r2SCAN run on HfTaSi, (001) film, about 7 Å thick (on the ordered crystal's own axes), with Zr for the outermost Hf finished: E_vac − E_F = 3.00 eV